Computed values

Crystal  System  Functional  Remark  Result
a-SiO₂ (4.1 OH/nm²)  reaction [C4H9O3P]H* + Hf(NMe2)4 → [C4H9O3P]Hf(NMe2)3* + HNMe2 (Hf(NMe2)4 = tetrakis(dimethylamido)hafnium) at a full inhibitor layer of butylphosphonic acid (bound by BuPO3H2 + OH* → PC4H10O3* + H2O; 3.4 per nm²), less one molecule per cell,, 1.45 nm² slab cell, gas phase at 10 Pa  transition-state theory on optB88-vdW//r²SCAN+rVV10  not checked against measurements; a chelated product may be lower; an upper limit; one patch of a glass that a learned potential made; the slab has a lower form; with estimated vibrations  base-10 logarithm of the per-site net rate in s⁻¹ at 150 °C, assuming no competing reactions 4.1; base-10 logarithm of the per-site net rate in s⁻¹ at 250 °C, assuming no competing reactions 4.1; base-10 logarithm of the per-site net rate in s⁻¹ at 350 °C, assuming no competing reactions 4.0
clean TiSi₂(001) with the C54 structure  reaction Hf(NMe2)4 → C8H23HfN4* + H* (by C-H scission; Hf(NMe2)4 = tetrakis(dimethylamido)hafnium) at a full inhibitor layer of acetic acid (bound by AcOH → C2H3O2* + H*; 3.2 per nm²), less one molecule per cell,, 1.57 nm² slab cell, gas phase at 10 Pa  transition-state theory on optB88-vdW//r²SCAN+rVV10  not checked against measurements; assumes that the H is carried off; the slab has a lower form; with estimated vibrations  base-10 logarithm of the per-site net rate in s⁻¹ at 150 °C, assuming no competing reactions -1.1; base-10 logarithm of the per-site net rate in s⁻¹ at 250 °C, assuming no competing reactions -1.7; base-10 logarithm of the per-site net rate in s⁻¹ at 350 °C, assuming no competing reactions -2.5
bare Mo(110) surface  reaction RuCp2 → Ru(C5H5)* + C5H5* (RuCp2 = bis(cyclopentadienyl)ruthenium), 1.12 nm² slab cell, gas phase at 10 Pa  transition-state theory on rev-vdW-DF2//r²SCAN+rVV10  this method missed its lab check on sticking probabilities; a higher saddle may lie on the way; crowded by its periodic images; the adsorbed molecule has a nearly broken bond; the product can fall back, so it assumes a further step that takes 1 s; with estimated vibrations  base-10 logarithm of the per-site net rate in s⁻¹ at 150 °C, assuming no competing reactions 0.4; base-10 logarithm of the per-site net rate in s⁻¹ at 250 °C, assuming no competing reactions 2.7; base-10 logarithm of the per-site net rate in s⁻¹ at 350 °C, assuming no competing reactions 3.2; base-10 logarithm of the per-site net rate in s⁻¹ at 450 °C, assuming no competing reactions 2.7
bare W(110) surface  reaction Si(OH)(OtBu)3 → Si(OtBu)3* + OH* (Si(OH)(OtBu)3 = tris(tert-butoxy)(hydroxy)silane), 1.13 nm² slab cell, gas phase at 10 Pa  transition-state theory on rev-vdW-DF2//r²SCAN+rVV10  this method missed its lab check on sticking probabilities; crowded by its periodic images; the adsorbed molecule has a nearly broken bond; the product can fall back, so it assumes a further step that takes 1 s; the saddle may be that of another motion  base-10 logarithm of the per-site net rate in s⁻¹ at 150 °C, assuming no competing reactions 4.2; base-10 logarithm of the per-site net rate in s⁻¹ at 250 °C, assuming no competing reactions 4.0; base-10 logarithm of the per-site net rate in s⁻¹ at 350 °C, assuming no competing reactions 1.0; base-10 logarithm of the per-site net rate in s⁻¹ at 450 °C, assuming no competing reactions -1.4
NH₂/NH-terminated amorphous Si₃N₄ (4.3 NH₂/nm², 4.3 NH/nm²)  reaction Ru(PhEt)(Et-chd) → Ru(PhEt)* + Et-chd (Ru(PhEt)(Et-chd) = (1-ethyl-1,4-cyclohexadiene)(ethylbenzene)ruthenium) at a full inhibitor layer of butanal (bound by butanal → C4H8O*; 0.9 per nm²), 1.16 nm² slab cell, gas phase at 10 Pa  transition-state theory on r²SCAN+rVV10  not checked against measurements; from a constrained structure, not a true saddle; its edge-sharing tetrahedra may be unusually reactive; one patch of a glass that a learned potential made; the slab has a lower form; with estimated vibrations  base-10 logarithm of the per-site net rate in s⁻¹ at 150 °C, assuming no competing reactions -17.8; base-10 logarithm of the per-site net rate in s⁻¹ at 250 °C, assuming no competing reactions -13.4; base-10 logarithm of the per-site net rate in s⁻¹ at 350 °C, assuming no competing reactions -10.4
bare Ru(0001) surface  reaction CF3C2H4SH → C3H4F3S* + H* (by S-H scission), 1.01 nm² slab cell, gas phase at 10 Pa  transition-state theory on rev-vdW-DF2//r²SCAN+rVV10  this method missed its lab check on sticking probabilities; an upper limit; no saddle was found  base-10 logarithm of the per-site net rate in s⁻¹ at 150 °C, assuming no competing reactions 4.4; base-10 logarithm of the per-site net rate in s⁻¹ at 250 °C, assuming no competing reactions 4.3; base-10 logarithm of the per-site net rate in s⁻¹ at 350 °C, assuming no competing reactions 4.3; base-10 logarithm of the per-site net rate in s⁻¹ at 450 °C, assuming no competing reactions 4.2
2×1 reconstruction of the Si₀.₅Ge₀.₅ (100) surface terminated with one hydrogen per dimerized atom  reaction Si-H* + PH3 → Si-PH2* + H2, 1.22 nm² slab cell, gas phase at 10 Pa  transition-state theory on ωB97M-V//r²SCAN+rVV10  r2SCAN+rVV10 missed its lab check on sticking probabilities; one random arrangement of the alloy; with estimated vibrations  base-10 logarithm of the per-site net rate in s⁻¹ at 150 °C, assuming no competing reactions -26.0; base-10 logarithm of the per-site net rate in s⁻¹ at 250 °C, assuming no competing reactions -20.8; base-10 logarithm of the per-site net rate in s⁻¹ at 350 °C, assuming no competing reactions -17.3; base-10 logarithm of the per-site net rate in s⁻¹ at 450 °C, assuming no competing reactions -14.7
bare Cu(111) surface  reaction Ru(dmbd)(CO)3 → Ru(CO)3* + dmbd* (Ru(dmbd)(CO)3 = tricarbonyl(2,3-dimethylbutadiene)ruthenium) at a full inhibitor layer of butylphosphonic acid (bound by BuPO3H2 → PC4H10O3* + ½ H2; 5.4 per nm²), less one molecule per cell,, 1.48 nm² slab cell, gas phase at 10 Pa  transition-state theory on optB88-vdW//r²SCAN+rVV10  not checked against measurements; a surface atom is drawn up, over an unknown barrier; from a constrained structure, not a true saddle; the final products' energy is unknown; the inhibitors move aside, over an unknown barrier; the reference layer relaxed to a lower form; with estimated vibrations  base-10 logarithm of the per-site net rate in s⁻¹ at 150 °C, assuming no competing reactions -37.1; base-10 logarithm of the per-site net rate in s⁻¹ at 250 °C, assuming no competing reactions -30.7; base-10 logarithm of the per-site net rate in s⁻¹ at 350 °C, assuming no competing reactions -26.3
a-HfO₂ (6.7 OH/nm²)  reaction PH2(tBu) → PH(tBu)* + H* (PH2(tBu) = (tert-butyl)phosphine), 1.19 nm² slab cell, gas phase at 10 Pa  transition-state theory on HSE06-D3(BJ)//r²SCAN+rVV10  r2SCAN+rVV10 missed its lab check on sticking probabilities; from a constrained structure, not a true saddle; one patch of a glass that a learned potential made; other bonds change too; the product can fall back, so it assumes a further step that takes 1 s; with estimated vibrations  base-10 logarithm of the per-site net rate in s⁻¹ at 150 °C, assuming no competing reactions -22.0; base-10 logarithm of the per-site net rate in s⁻¹ at 250 °C, assuming no competing reactions -19.8; base-10 logarithm of the per-site net rate in s⁻¹ at 350 °C, assuming no competing reactions -18.8; base-10 logarithm of the per-site net rate in s⁻¹ at 450 °C, assuming no competing reactions -18.1
AlN(0001) with θ(NH₂) = 0.75 and θ(NH₃) = 0.25 per top-layer Al atom  reaction N-H* + MoO2(acac)2 → N-MoO(OH)(acac)2* (MoO2(acac)2 = bis(acetylacetonato)dioxomolybdenum), 1.00 nm² slab cell, gas phase at 10 Pa  transition-state theory on rev-vdW-DF2//r²SCAN+rVV10  this method missed its lab check on sticking probabilities; a higher saddle may lie on the way; crowded by its periodic images; other bonds change too; the polar slab has an unscreened field; the product can fall back, so it assumes a further step that takes 1 s; with estimated vibrations  base-10 logarithm of the per-site net rate in s⁻¹ at 150 °C, assuming no competing reactions -12.8; base-10 logarithm of the per-site net rate in s⁻¹ at 250 °C, assuming no competing reactions -13.7; base-10 logarithm of the per-site net rate in s⁻¹ at 350 °C, assuming no competing reactions -14.2; base-10 logarithm of the per-site net rate in s⁻¹ at 450 °C, assuming no competing reactions -14.6
amorphous MoO3 with 4.1 OH per nm² (a model of molybdenum's native oxide)  reaction O-H* + Hf(NO3)4 → O-Hf(NO3)3* + HNO3, 1.46 nm² cell, gas at 10 Pa  transition-state theory on r²SCAN+rVV10  this method missed its lab check on sticking probabilities; a structure isn't fully relaxed; one patch of a glass that a learned potential made  base-10 logarithm of the per-site net rate in s⁻¹ at 150 °C, assuming no competing reactions 4.1; base-10 logarithm of the per-site net rate in s⁻¹ at 250 °C, assuming no competing reactions 4.0; base-10 logarithm of the per-site net rate in s⁻¹ at 350 °C, assuming no competing reactions 3.7; base-10 logarithm of the per-site net rate in s⁻¹ at 450 °C, assuming no competing reactions 3.1
a-TiO₂ (4.1 OH/nm²)  reaction MoOF4 → MoOF3* + F*, 1.46 nm² slab cell, gas phase at 10 Pa  transition-state theory on rev-vdW-DF2//r²SCAN+rVV10  this method missed its lab check on sticking probabilities; a lower path may exist; one patch of a glass that a learned potential made; the product can fall back, so it assumes a further step that takes 1 s; with estimated vibrations  base-10 logarithm of the per-site net rate in s⁻¹ at 150 °C, assuming no competing reactions -2.1; base-10 logarithm of the per-site net rate in s⁻¹ at 250 °C, assuming no competing reactions -4.4; base-10 logarithm of the per-site net rate in s⁻¹ at 350 °C, assuming no competing reactions -6.0; base-10 logarithm of the per-site net rate in s⁻¹ at 450 °C, assuming no competing reactions -7.1
Cu native-oxide surrogate, Cu₂O(100) with 5.6 bridging OH per square nanometer  reaction Hf(NMe2)4 → Hf(NMe2)3* + NMe2* (Hf(NMe2)4 = tetrakis(dimethylamido)hafnium) at a full inhibitor layer of 3-hexyne (bound by hexyne + H* → C6H11*; 2.8 per nm²), 1.43 nm² slab cell, gas phase at 10 Pa  transition-state theory on optB88-vdW//r²SCAN+rVV10  not checked against measurements; a higher saddle may lie on the way; a product has no bond to the surface, and might desorb; a surface atom is drawn up, over an unknown barrier; an unconfirmed saddle; the product can fall back, so it assumes a further step that takes 1 s; with estimated vibrations  base-10 logarithm of the per-site net rate in s⁻¹ at 150 °C, assuming no competing reactions -26.3; base-10 logarithm of the per-site net rate in s⁻¹ at 250 °C, assuming no competing reactions -23.5; base-10 logarithm of the per-site net rate in s⁻¹ at 350 °C, assuming no competing reactions -22.6
bare Pt(111) surface  reaction C5H14NSi* + H2 → SiMe3(NMe2) + H* at a full inhibitor layer of (dimethylamino)trimethylsilane (bound by SiMe3(NMe2) → SiC5H14N* + ½ H2; 1.8 per nm²), 1.67 nm² slab cell, gas phase at 10 Pa  transition-state theory on r²SCAN+rVV10  this method missed its lab check on layers' densities and losses; the loss may only thin the layer  base-10 logarithm of the per-site net rate in s⁻¹ at 150 °C, assuming no competing reactions 0.6; base-10 logarithm of the per-site net rate in s⁻¹ at 250 °C, assuming no competing reactions 1.5; base-10 logarithm of the per-site net rate in s⁻¹ at 350 °C, assuming no competing reactions 1.9; base-10 logarithm of the per-site net rate in s⁻¹ at 450 °C, assuming no competing reactions 2.1
a-InGaZnO₄ (6.9 OH/nm²)  reaction [C4H9S]* + Ru(tmm)(CO)3 → [C4H9S]Ru(tmm)(CO)2* + CO (Ru(tmm)(CO)3 = tricarbonyl(trimethylenemethane)ruthenium) at a full inhibitor layer of butanethiol (bound by BuSH + OH* → C4H9S* + H2O; 5.2 per nm²), 1.16 nm² slab cell, gas phase at 10 Pa  transition-state theory on HSE06-D3(BJ)//r²SCAN+rVV10  not checked against measurements; a higher saddle may lie on the way; from a constrained structure, not a true saddle; one patch of a glass that a learned potential made; the slab has a lower form; with estimated vibrations  base-10 logarithm of the per-site net rate in s⁻¹ at 150 °C, assuming no competing reactions -33.3; base-10 logarithm of the per-site net rate in s⁻¹ at 250 °C, assuming no competing reactions -27.1; base-10 logarithm of the per-site net rate in s⁻¹ at 350 °C, assuming no competing reactions -22.8
amorphous Al₂O₃ surface with 7.2 F atoms per nm²  reaction MoOCl4 → MoOCl3* + Cl*, 1.11 nm² slab cell, gas phase at 10 Pa  transition-state theory on HSE06-D3(BJ)//r²SCAN+rVV10  r2SCAN+rVV10 missed its lab check on sticking probabilities; includes a rearrangement of the surface; one patch of a glass that a learned potential made; the product can fall back, so it assumes a further step that takes 1 s; the slab has a lower form; with estimated vibrations  base-10 logarithm of the per-site net rate in s⁻¹ at 150 °C, assuming no competing reactions -1.2; base-10 logarithm of the per-site net rate in s⁻¹ at 250 °C, assuming no competing reactions -2.4; base-10 logarithm of the per-site net rate in s⁻¹ at 350 °C, assuming no competing reactions -4.4; base-10 logarithm of the per-site net rate in s⁻¹ at 450 °C, assuming no competing reactions -5.8